Computed values

oxygen vacancy in amorphous Ga–Zn–O (Ga:Zn = 1:5), E_F at CBM, ½O2 as reference state, 150-atom structure no. 6 by HSE06 (relaxed in HSE06) (remark: a learned potential made the glass; not checked against measurements) -> formation energy E^f[X^q] of the lowest-energy site, q = 0 2.71 eV
aqueous reaction CH3C(O)OOH + H8OSi4 (SMILES O[SiH]1[SiH2][SiH2][SiH2]1) → CH3COOH + H8O2Si4 (SMILES O[SiH]1O[SiH2][SiH2][SiH2]1), pure water as a continuum only, non-dissociated solutes at 1 mol/L by ωB97M-V/SMD//B3LYP-D4 (remark: checked against only a few measurements) -> free-energy change ΔG from reactants to products at 25 °C -552.7 kJ mol⁻¹, electronic energy change of the reaction -563.4 kJ mol⁻¹
amorphous Ta2O5 with 4.7 OH per nm², reaction O-H* + Ru(tmm)(CO)3 → O-Ru(CO)3(tmm·H)* (Ru(tmm)(CO)3 = tricarbonyl(trimethylenemethane)ruthenium) at a full inhibitor layer of ethanol (bound by EtOH + OH* → C2H5O* + H2O; 4.7 per nm²), less one molecule per cell,, 1.27 nm² cell by r2SCAN+rVV10 (remark: one patch of a glass that a learned potential made; the slab has a lower form) -> transition-state H–C distance (reacting atoms) 1.33 Å, transition-state Ru–O distance (reacting atoms) 3.48 Å, transition-state O–H distance (reacting atoms) 1.44 Å, transition-state Ru–C distance (reacting atoms) 2.35 Å
iridium (space group Fm-3m, no. 225), suspended (111)-oriented film, 1.78 nm in thickness,, 8 layers of atoms, upper face decorated with ordered fluorine adatoms (7.8 nm⁻²), J ∥ [1-21], T = 300 K by RPBE on rescaled r2SCAN geometries (remark: not checked against measurements) -> ballistic conductance divided by width (G_b/W) 33.4 G₀/nm, specific ballistic conductance G_b/A 1.44 ×10¹⁵ S/m², ballistic conductance per unit area normalised by its bulk value 0.730, conductivity relative to bulk at the same constant relaxation time 0.569, ballistic conductance relative to the clean film along the same crystal direction 0.879
C14 Laves phase BaMg2, r2SCAN-relaxed structure by r2SCAN + Boltzmann transport with a constant mean free path (remark: this method missed its lab check; so anisotropic that a polycrystal's value can lie far from the mean) -> ordinary Hall coefficient R_0 at 295 K in a weak field parallel to a (negative for electron-like carriers) 6.14 ×10⁻¹⁰ m³/C, low-field ordinary Hall coefficient R_H at 295 K for B ∥ c 7.53 ×10⁻¹⁰ m³/C, direction-averaged ordinary low-field Hall coefficient R_H at 295 K (negative for electrons) 6.60 ×10⁻¹⁰ m³/C
bare α-Al2O3(0001), surface Al atom (bonded to 3 O, and to O of the adsorbate; 0.3 Å above the adsorbate-free surface's top heavy atom) beside intact adsorbed SiMe3(OMe), coverage 0.73 per nm² by PBEsol ΔSCF on r2SCAN+rVV10 geometries (remark: its lab check passed, but had no case like this; at best metastable, as a reacted form is lower) -> ΔBE(Al 2p3/2) vs. the substrate peak -0.14 eV
amorphous ternary oxide containing indium and gallium in a mole ratio of 3 to 1, Ga atom (bonded to 4 O; 3.51 Å from the defect) at an O vacancy holding two H (charge +2; as one H on metal and a hydroxyl; the missing O was bonded to 1 In and 2 Ga; nearest metals In at 1.8 Å, Ga at 1.8 Å, Ga at 2.7 Å, Ga at 2.9 Å and Ga at 3.5 Å) by LAK on r2SCAN geometries (remark: such values missed their lab check; a learned potential made the glass) -> ⁷¹Ga quadrupole coupling constant (C_Q) -14.8 MHz
Mo + I system (two neutral atoms in free space), state: lowest found, ratio: interaction energy / unscreened nuclear repulsion energy by scalar-relativistic r2SCAN (remark: not checked against measurements) -> interatomic screening function at 2.4 Å separation -0.000185
Cr + Tl system (two neutral atoms in free space), head-on impact, CM-frame energies, lowest electronic state obtained by scalar-relativistic LDA (remark: not checked against measurements) -> apsis of the collision at 300 eV 0.883 Å, apsis of the collision at 1000 eV 0.652 Å, apsis of the collision at 3000 eV 0.470 Å
SiO2 (amorphous, ordinary density, from bond switching), reaction Si-O + H2O → Si-OH + H-O of one molecule with one Si-O bond, single 1.62 Å bond picked for low TS energy, attacked Si 4-fold coordinated by O, leaving O 2-fold coordinated by Si, bond angle at that O 122° by PBE0-D3(BJ) on r2SCAN+rVV10 geometries (remark: not checked against measurements; the glass is a bond-switching model) -> energy of the pre-reaction complex relative to the gas-phase molecule and the bare glass -0.53 eV
adsorbed AlCl3 on clean TiN(100), undissociated, 0.86 molecules/nm² by r2SCAN+rVV10 (remark: this method missed its lab check; counts from the monomer, though the vapour can be largely dimers) -> adsorption energy (negative if bound) -3.01 eV
silicon (space group Fd-3m, no. 227), substitutional Sb on the Si site at a perfect screw dislocation, Burgers vector 1/2⟨110⟩, line along ⟨110⟩, core structure: glide set, reconstructed with a double period, one defect per 15.4 Å of line by r2SCAN (remark: this method missed its lab check) -> segregation energy to the dislocation for charge state +1, sign chosen so that positive means attraction 0.28 eV